Calculated properties

LaScS3 (Pnma), -2.25% biaxial strain in the (010) plane, other dimensions held
functional: DFT (PBEsol)
remark: doubtful
electron effective mass m*: 0.80 mₑ

InGaO$_3$ (R-3), +3.38% shear strain between [1-100] and [11-20]
functional: DFT (PBE)
electron effective mass m*: 0.17 mₑ

ZrGeSi2O8 (C2/m), at 4 GPa
functional: MS2
electron effective mass m*: 0.96 mₑ

Mg$_6$TeSO$_{12}$ (R-3)
functional: mBJ
electron effective mass m*: 0.65 mₑ

Pb3SnTi2O9 (Pmm2)
functional: r2SCAN meta-GGA
electron effective mass m*: 0.64 mₑ

ordered PbTe$_{0.5}$S$_{2.5}$ (C2/c)
functional: DFT (PBEsol)
electron effective mass m*: 0.30 mₑ

ordered SnGeTe$_{2.25}$S$_{0.75}$ (P1)
functional: rVV10
remark: doubtful: the gap is so narrow that the bands may be inverted
electron effective mass m*: 0.31 mₑ

B$_6$As$_5$N (P31m)
functional: GFN1-xTB (tight binding)
remark: doubtful
electron effective mass m*: 0.41 mₑ